Calculated properties

[r²SCAN] SiO2 (silicon(IV) oxide) (space group #36): mean electron effective mass = 0.61 electron masses [experiment: SiO2 (amorphous): electron mass 0.5 m_e (film, tunnelling effective mass, thermally grown thin oxide, Fowler-Nordheim tunnelling)]
[r²SCAN+rVV10] MoTe2 (space group P-6m2): mean Bader basin volume (Mo) = 16.1 Å³, mean Bader basin volume (Te) = 31.8 Å³
[r²SCAN+rVV10] Sr2NAt (space group #166): field gradient Vzz (Sr) = 3.76 ×10²¹ V/m², field gradient's asymmetry (Sr) = 0.00, quadrupole coupling size (Sr) = 27.8 MHz, highest NQR line (Sr) = 4.63 MHz, field gradient Vzz (N) = 0.96 ×10²¹ V/m², field gradient's asymmetry (N) = 0.00
[r²SCAN] Ca5C4S (space group Cm): mean Bader charge (C) = -0.98 e, mean Bader charge (S) = -1.60 e
[HSE06] RuNiLaBaO6 (space group #82): sizes of the largest moments within atomic spheres (Ni) = 1.71 μB, sizes of the largest moments within atomic spheres (Ru) = 1.63 μB, sizes of the largest moments within atomic spheres (O) = 0.17 μB
[r²SCAN+rVV10] fibrous red elemental phosphorus (space group #2): elastic constant (C44) = 8.0 GPa, elastic constant (C55) = 8.2 GPa, elastic constant (C66) = 31.6 GPa, elastic constant (C14) = 3.8 GPa, elastic constant (C15) = 2.1 GPa, elastic constant (C16) = 13.5 GPa
[r²SCAN] Al3ZnCu12 (space group #123): formation energy = -0.16 eV per atom
[r²SCAN] IrSmSi3 (space group #107): permittivity at 633 nm (ε1) = 1.2, permittivity at 633 nm (ε2) = 25
[r²SCAN] RbCu3O2 (space group P-3m1): field gradient Vzz (Rb) = 0.81 ×10²¹ V/m², field gradient's asymmetry (Rb) = 0.00, quadrupole coupling size (Rb) = 2.63 MHz, highest NQR line (Rb) = 1.31 MHz, field gradient Vzz (Cu) = -7.13 ×10²¹ V/m², field gradient's asymmetry (Cu) = 0.10
[r²SCAN] K3SnHF8 (space group #15): density = 3.09 g/cm³
[r²SCAN] Y2PdAl6Si4 (space group R-3m): wavelength (dip in reflectance) = 480 nm, reflectance (dip in reflectance) = 46 %
[r²SCAN] Al2Co (space group #123): absorption of a small sphere in water (400 to 700 nm) = 17 μm²/μm³, absorption of a small sphere in water (700 to 1350 nm) = 12 μm²/μm³